Q: What does hybrid DFT (HSE06) give for a (110)-oriented surface of TiNb4Mo5 (space group P4/mmm, No. 123) (9.0 Å thick)?
A: The vacuum work function is 4.6 eV.